DFT results

## 4H-carborundum, vacant Si lattice site, 4H polytype, quasi-cubic (k) Si site, charge +2, no free-carrier scattering, 1e20 defects/cm³, averaged over directions
PBEsol (partly with r²SCAN force constants) + T-matrix and Boltzmann transport results
remark: the same calculation in r2SCAN missed its lab check on dopants that give free carriers; the defect's scattering is probably a little low; the change in the bonds probably reaches beyond the atoms calculated; rough, as its electronic state depends on the k-points; a lower structure may have been missed; this charge state may not be the stable one; sensitive to a small gap between the defect's levels
relative lowering of the 300 K lattice thermal conductivity: 69 %
1/κ_defective − 1/κ_pristine at 300 K: 5.3 m K/kW